First-principles data

formula  system  theory  remark  transition level above valence band of GaN (-1/-2) [eV]  transition level above valence band of GaN (-2/-3) [eV]
V_Ga near the SiO2/GaN interface on the polar faces of GaN  GaN (0001) Ga-face against SiO2, interface 1, 6.0 Å into GaN, site bonded to 4 N  TASK  one site in one model; not converged with the cell's size; an unsure charge correction; the same calculation in HSE06 missed its lab check  1.05  1.66